## orthorhombic sodium cyanate (NaOCN) in Pmn2₁
r2SCAN results
V/N: 13 A^3/atom